{"compound": "Mn3TeO6 (trimanganese tellurate)", "space_group": "No. 148", "method": "r²SCAN", "n(193 nm)": 2.457, "k at 193 nm": 0.726}
{"compound": "PdTa2Si2", "space_group": "No. 127", "system": "lattice fixed to that of Hf2PdSi2", "method": "GGA-PBEsol", "average DOS within approximately ±0.2 eV of the Fermi level [states/eV per atom]": 0.634}
{"compound": "Ag5Pt", "space_group": "No. 12", "method": "r²SCAN", "average DOS within approximately ±0.2 eV of the Fermi level [states/eV per atom]": 0.319}
{"compound": "AgNi7", "space_group": "No. 225", "method": "PET-OMat-S (machine-learned potential)", "bulk elastic modulus [GPa]": 184}
{"compound": "TiMn4Mo", "space_group": "F-43m", "method": "AM05", "average volume per atom [Å^3/atom]": 12.0}
{"compound": "BeZn3S2Se2", "space_group": "R3m", "method": "HLE16", "calculated energy band gap [eV]": 3.20}
{"compound": "C6H3I2NSe3", "space_group": "No. 2", "system": "+3% axial strain along [010] at fixed cross-section", "method": "LDA", "calculated E_g^dir [eV]": 0.483}
{"compound": "GaHgMn2", "space_group": "No. 123", "method": "WC", "average DOS within approximately ±0.2 eV of the Fermi level [states/eV per atom]": 0.611, "avg. Fermi velocity v_F [10⁵ m/s]": 3.676, "DOS spin polarization near E_F [%]": -25.62, "highest spin moment of any atom [μ_B]": 2.810}
{"compound": "PbSnPt10", "space_group": "No. 47", "method": "r²SCAN", "average DOS within approximately ±0.4 eV of the Fermi level [states/eV per atom]": 0.790, "Hill shear modulus [GPa]": 45.19, "VRH Young's modulus [GPa]": 126.9, "Poisson's ratio (Voigt–Reuss–Hill average)": 0.404, "longitudinal sound velocity v_l (polycrystalline) [km s⁻¹]": 3.809, "polycrystalline shear wave velocity [km s⁻¹]": 1.526}
{"compound": "CoIr2W", "space_group": "No. 139", "method": "GGA-PBEsol", "wavenumber of the lowest-lying optical phonon at the Brillouin zone centre (negative if imaginary) [cm⁻¹]": 136.4}
{"compound": "W2ZrTa3C3", "space_group": "No. 156", "method": "WC", "average DOS within approximately ±0.2 eV of the Fermi level [states/eV per atom]": 0.461}
{"compound": "Cu6SiO8", "space_group": "F-43m", "method": "SevenNet-0 (machine-learned potential)", "heat of formation [eV/atom]": -0.61}
{"compound": "C30H36Br2N2O4", "space_group": "P-1", "method": "HSE06+D3", "remark": "doubtful", "electron effective mass m* [m_e]": 4.05}
{"compound": "BiPd2Te3", "space_group": "No. 164", "method": "PET-OMat-S (machine-learned potential)", "remark": "without LO-TO splitting", "top zone-centre optical mode [cm⁻¹]": 187}
{"compound": "PtMn2Sc3Ge3", "space_group": "No. 38", "system": "antiferromagnetic order between adjacent (010) planes", "method": "r²SCAN", "average DOS within approximately ±0.2 eV of the Fermi level [states/eV per atom]": 0.712, "highest spin moment of any atom [μ_B]": 3.684, "total energy relative to the ferromagnetically initialized calculation [meV per Mn atom]": 16.90}
{"compound": "NaBaTiBiO6", "space_group": "F-43m", "system": "+0.5% biaxial strain in the (001) plane", "method": "SCAN+rVV10", "average volume per atom [Å^3/atom]": 13.3}
{"compound": "Pt3NiSrS5O3", "space_group": "No. 8", "method": "r2SCAN+rVV10", "heat of formation [eV/atom]": -0.82}
{"compound": "Ta6WMo5", "space_group": "Immm", "method": "r²SCAN", "average DOS within approximately ±0.4 eV of the Fermi level [states/eV per atom]": 0.747, "Hill shear modulus [GPa]": 74.59, "VRH Young's modulus [GPa]": 203.0, "Poisson's ratio (Voigt–Reuss–Hill average)": 0.361, "longitudinal sound velocity v_l (polycrystalline) [km s⁻¹]": 4.858, "polycrystalline shear wave velocity [km s⁻¹]": 2.266}
{"compound": "Ni3Co3WTa", "space_group": "No. 38", "method": "r²SCAN", "average DOS within approximately ±0.2 eV of the Fermi level [states/eV per atom]": 0.505, "Hill shear modulus [GPa]": 124.1, "VRH Young's modulus [GPa]": 323.7, "Poisson's ratio (Voigt–Reuss–Hill average)": 0.305, "longitudinal sound velocity v_l (polycrystalline) [km s⁻¹]": 5.854, "polycrystalline shear wave velocity [km s⁻¹]": 3.103}
{"compound": "GaCo2Fe", "space_group": "No. 123", "method": "GGA-PBEsol", "crystallographic density D_x [g cm⁻³]": 9.010, "mean nearest-neighbor separation [Å]": 2.443, "cell length a [Å]": 3.943, "lattice parameter c [Å]": 2.885, "average distance from the Co site to its 12 nearest neighbors [Å]": 2.558}
{"compound": "211 MAX phase AlHf2C", "method": "HSE", "average volume per atom [Å^3/atom]": 16.6}
{"compound": "Pt4CaSrSb4", "space_group": "No. 99", "system": "(001) in-plane biaxial strain of +4.5%, no out-of-plane cell relaxation", "method": "WC", "remark": "doubtful", "average DOS within approximately ±0.2 eV of the Fermi level [states/eV per atom]": 0.525}
{"compound": "In8Co", "space_group": "No. 189", "method": "PET-OMat-S (machine-learned potential)", "average volume per atom [Å^3/atom]": 24.6}
{"compound": "SnZnAsP", "space_group": "No. 24", "method": "PBEsol+U", "electron effective mass m* [m_e]": 0.04}
{"compound": "antifluorite Li2Te", "space_group": "Fm-3m", "method": "GGA-PBEsol", "Poisson's ratio (Voigt–Reuss–Hill average)": 0.219, "longitudinal sound velocity v_l (polycrystalline) [km s⁻¹]": 3.863, "polycrystalline shear wave velocity [km s⁻¹]": 2.317, "Debye temperature (elastic) [K]": 271.1}
{"compound": "Tl2SrSe2O8", "space_group": "No. 166", "method": "HSE", "heat of formation [eV/atom]": -1.24}
{"compound": "SmIr3B", "space_group": "Pm-3m", "method": "LDA", "average DOS within approximately ±0.2 eV of the Fermi level [states/eV per atom]": 3.190, "DOS spin polarization near E_F [%]": 84.10, "highest spin moment of any atom [μ_B]": 5.222}
{"compound": "Al6IrNiPt2", "space_group": "No. 156", "method": "GGA-PBEsol", "heat of formation [eV/atom]": -0.84}
{"compound": "Kr (krypton)", "space_group": "No. 225", "method": "r2SCAN+D3(BJ)", "electron effective mass m* [m_e]": 0.47, "experiment": "Kr (solid, Fm-3m): electron mass = 0.5 m_e (from Wannier series of methyl iodide impurity, impurity absorption spectra)"}
{"compound": "ZnAgCaSi2", "space_group": "No. 119", "method": "HSE", "average volume per atom [Å^3/atom]": 18.7}
{"compound": "Zn6NbMn", "space_group": "No. 123", "method": "GGA-PBEsol", "bulk elastic modulus [GPa]": 127}
{"compound": "CTe2 (carbon ditelluride)", "space_group": "No. 136", "system": "under an applied pressure of 8 GPa", "method": "r2SCAN+D3(BJ)", "calculated energy band gap [eV]": 0.00}